1. C<sub>2</sub>H<sub>2</sub>* dissociation to CHC* + H* at the (111) surface of nickel: rev-vdW-DF2 d(C–H) at the transition state for the bond being cleaved 1.77 Å, absolute value of the transition-state imaginary frequency, frozen slab 770 cm⁻¹, net atomic Bader charges summed over the adsorbate in the transition state -0.64 e, ZPE correction to E<sub>a</sub>,fwd -0.15 eV
2. the aqueous cleavage of the Si-N bond of Si(NH2)3-N(CH3)2 (a cluster model of SiCN) by water, 3 further explicit waters, in pure water, associative path: ωB97M-V/SMD//B3LYP-D4 (remark: this method missed its lab check; ωB97M-V's Si-N barriers are far below those from measured etch rates) contribution of the gas-phase electronic energy to Δ‡G at T = 25 °C 37.4 kJ/mol, continuum solvation contribution to ΔG‡ at 25 °C -37.7 kJ/mol, ZPE correction to the activation free energy at 25 °C 8.0 kJ/mol, thermal enthalpy term in the activation free energy at 25 °C -1.0 kJ/mol, entropic contribution (−TΔS‡) to the Gibbs free energy of activation at 25 °C 45.8 kJ/mol
3. gaseous ZnH(NEtMe): PBE0-D3(BJ) d(Zn-H), centre to ligand 1.503 Å, d(Zn-N), centre to ligand 1.807 Å, IAO net atomic charge on the central zinc atom 1.17 e, q(Zn) of the central atom from Bader analysis 0.87 e
4. C<sub>2</sub>H<sub>5</sub>* fragmentation step giving CH<sub>3</sub>* + CH<sub>2</sub>* on an Cu(111) slab: optB88-vdW//rev-vdW-DF2 (remark: not checked against measurements) reaction energy at infinite separation of the adsorbed species 1.10 eV
5. Al(N(CH3)2)(iPr-amd) adsorbed on Al/Ni-terminated NiAl(110), iPr-amd: N,N'-diisopropylacetamidinate: rev-vdW-DF2 max. C-N bond length (adsorbate) 1.48 Å
6. bixbyite diindium trioxide (Ia-3), point defect Cu<sub>In</sub>, In site with S<sub>6</sub> symmetry, neutral charge state, 2 unpaired electrons: r²SCAN radial distance R of the 6 nearest O atoms from Cu 2.07 Å, Cu–O stretching force constant for the 6 nearest O neighbors 1.8 eV/Å²
7. polar orthorhombic Hf<sub>0.5</sub>Zr<sub>0.5</sub>O<sub>2</sub> (space group 29) with cation-site La at 6.25% and compensating O vacancies on 1.56% of the O sublattice, (111)-oriented film, ε = -3% (biaxial), one Hf<sub>15</sub>Zr<sub>15</sub>La<sub>2</sub>O<sub>63</sub> special quasirandom structure, monodomain, x1 along the long cell axis, x3 along P referenced to fluorite: r²SCAN (remark: not checked against measurements) elastic constant C<sub>44</sub> 80 GPa, elastic constant C<sub>55</sub> 70 GPa, elastic constant C<sub>66</sub> 105 GPa
8. amorphous In-Ga mixed oxide with a molar In-to-Ga ratio of 1:2, In atom (neighbours O at 2.11, 2.14 and 2.37 Å; nearest metal In at 3.15 Å; 2.69 Å from the defect) with the most spin in its sphere at an O vacancy holding one H (charge 0; as H on metal; the missing O was bonded to 2 In and 1 Ga; nearest metals Ga at 1.6 Å, In at 2.2 Å, In at 2.7 Å, Ga at 3.1 Å and Ga at 3.4 Å): r²SCAN (remark: not checked against measurements; a learned potential made the glass; this method's Ga and In couplings were 30 to 70% too small in two measured radicals; the isotropic part lacks core polarization; this form is never the stable one in HSE06) isotropic hyperfine parameter a for In-115 8751 MHz, ¹¹⁵In HFCC (smallest-magnitude principal component) 8704 MHz, middle eigenvalue of the In-115 hyperfine matrix (ordered by magnitude) 8706 MHz, A<sub>max</sub>(¹¹⁵In) (hyperfine principal value of largest magnitude) 8841 MHz
9. a-InGaZnO (In:Ga:Zn = 4:2:3), Zn atom (bonded to 4 O; 3.28 Å from the defect) at interstitial H (charge -1; as H on metal; nearest metals In at 1.8 Å, In at 2.0 Å, Ga at 2.8 Å, Zn at 3.3 Å and Zn at 3.4 Å): LAK on r2SCAN geometries (remark: such values missed their lab check; a learned potential made the glass; usually not the lowest form at this charge; includes a lasting rearrangement of the glass) QCC C_Q for Zn-67 27.7 MHz
10. the reaction cyclo[CH(SiCl2)CHCHCHCH]* → cyclo[CH(SiCl)CHCHCHCH]* + Cl* on Si-terminated PtSi(011) (axes b < a < c): rev-vdW-DF2 (remark: this method missed its lab check) intrinsic activation energy of the surface step, from the adsorbed reactant 0.49 eV
11. TaN (P-6m2), free-standing 1.3 nm thick (0001) film, 9 atomic layers, both faces Ta-terminated: RPBE on rescaled r2SCAN geometries (remark: not checked against measurements) energy per atom relative to the bulk crystal at 0 K (excess atoms referenced to Ta metal) 0.312 eV/atom, E<sub>excess</sub>/A<sub>nominal</sub> at 0 K (surplus atoms vs. metallic Ta) 2.96 J m⁻²
12. elemental iron (Im-3m), sheared along [100] on (001), cell otherwise free to relax: PBEsol strain normal to the shear plane at 18.4% shear strain 1.6 %, strain normal to the shear plane at 18.8% shear strain 1.5 %, strain normal to the shear plane at 19.2% shear strain 0.6 %
13. p(2×2)-reconstructed Si(100) (initially bare, buckled dimers) after an uptake of 13.5 F atoms nm⁻², one impact of a neutral 25 eV Ar atom, incident along the normal, aimed at a point 0.1 Å from the middle of the widest gap between the top atoms, on a line that passes 1.44 Å from F 0.5 Å below the top and 0.89 Å from Si 3.5 Å below the top, slab at 0 K, depths below the host's highest atom, negative above it: r2SCAN molecular dynamics (remark: one trajectory, not a mean) distance of the incident particle from the nearest target atom 672.5 fs into the simulation 3.34 Å
14. polar orthorhombic ZrO<sub>2</sub> (space group Pca2_1) with 3.12% of the cations replaced by Ga and 3.12% by Nb, σ = 0, Zr<sub>30</sub>GaNbO<sub>64</sub> SQS (one configuration), monodomain, direction 1 = longest axis, direction 3 = +P defined from the fluorite structure: r²SCAN (remark: not checked against measurements) piezoelectric tensor element e33 -1.66 C/m², piezoelectric tensor element e31 -2.50 C/m², piezoelectric tensor element e32 -2.14 C/m², piezoelectric tensor element e15 -0.39 C/m², piezoelectric tensor element e24 0.81 C/m²
15. bare, unpassivated (0001) surface of the α polymorph of Al<sub>2</sub>O<sub>3</sub>, F atom (bonded to W, and to Al of the surface; F-W 2.09 Å, F-surface Al 1.80 Å) of intact adsorbed WF6, adsorbate coverage of 0.73 per nm²: HSE06 ΔSCF on r2SCAN+rVV10 geometries (remark: not checked against measurements; partly dissociated, with a bond stretched by over 18%; at best metastable, as a reacted form is lower; a bond of the surface opens) F 1s binding energy shift relative to F bonded to W in gas-phase WF<sub>6</sub> -1.81 eV
16. Pd2Sn (Pnma), r2SCAN structure, axes b < a < c: r2SCAN + spin-orbit coupling + Boltzmann transport with a constant mean free path (remark: the same calculation in r2SCAN missed its lab check; a component's sign depends on the scattering that is assumed) initial slope dρ_H/dB of the ordinary Hall resistivity for B ∥ a at 295 K (negative if electron-like) -0.803 ×10⁻¹⁰ m³/C, weak-field ordinary Hall coefficient at 295 K with the magnetic field along the b axis -2.16 ×10⁻¹⁰ m³/C, low-field ordinary Hall coefficient R<sub>H</sub> at 295 K for B ∥ c -0.093 ×10⁻¹⁰ m³/C, ordinary R<sub>H</sub> at 295 K (low-field limit, directional average, negative if electron-like) -1.02 ×10⁻¹⁰ m³/C